r2SCAN meta-GGA predicts that carbon-site iron in C1 Hf1 [Fm3̄m] has a Fe Bader charge of -0.76 e, a local magnetic moment on Fe of 2.46 Bohr magnetons, a relaxation volume ΔV_rel of 12.0 Å³ and a d_min(Fe-Hf) of 2.52 Å.